First-principles data

We ran HSE06 hybrid DFT on Sr4HgSn2 (R-3m) and found that its theoretical band gap is 0.34 eV.